DFT results

| crystal | space group | case | theory | remark | binding energy to the dislocation (positive if they attract, Fermi level at mid-gap, charge 0 at the core and +2 in the bulk) [eV] | binding energy to the dislocation (positive if they attract, charge +2) [eV] | binding energy to the dislocation (positive if they attract, charge +1) [eV] | binding energy to the dislocation (positive if they attract, charge 0) [eV] |
|---|---|---|---|---|---|---|---|---|
| hexagonal SiC | P63mc | C vacancy at the C core of the vacancy-type Frank partial dislocation, 4H, 1/4[0001] Burgers vector, ⟨11-20⟩ line, (0001) fault, lowest core configuration found, one defect per 12.3 Å of dislocation line | HSE06 on r2SCAN geometries | the same calculation in r2SCAN missed its lab check in Si; may include the metastable core's own relaxation | 4.37 | 2.88 | 3.88 | 4.58 |